With DFT-r2SCAN, we obtain for Pt₃AgB (#12) a density of states at the Fermi energy of 0.32 per eV per atom.
With DFT-r2SCAN, we obtain for Cr₃RhB₃ (#63) a density of states at the Fermi energy of 0.32 per eV per atom.
Calculations on La₃Pd₂Au₉ (#71) with DFT-r2SCAN yield a density of states at the Fermi energy of 0.33 per eV per atom.
With DFT-r2SCAN, we obtain for Sc4GeTeSe2 (P2/m) a density of states at the Fermi energy of 0.40 per eV per atom.
Calculations on ScZr₂TiBi₂ (#107) with DFT-r2SCAN yield a density of states at the Fermi energy of 0.82 per eV per atom.
Calculations on spinel CuHf₂S₄ with DFT-r2SCAN yield a density of states at the Fermi energy of 0.35 per eV per atom.
Calculations on Ta₆Al₇ (#166) with DFT-r2SCAN yield a density of states at the Fermi energy of 0.65 per eV per atom.
With DFT-r2SCAN, we obtain for SrPt₂GeSi (#129) a density of states at the Fermi energy of 0.41 per eV per atom.
Calculations on CrPd₁₂Ag₃ (#123) with DFT-r2SCAN yield a density of states at the Fermi energy of 1.22 per eV per atom.
With DFT-r2SCAN, we obtain for Fe2Rh5Al (Pbam) a density of states at the Fermi energy of 0.58 per eV per atom.
Calculations on Y₃Cu₄Ge₄ (#71) with DFT-r2SCAN yield a density of states at the Fermi energy of 0.39 per eV per atom.
Calculations on VPd₅Au₂ (#55) with DFT-r2SCAN yield a density of states at the Fermi energy of 0.52 per eV per atom.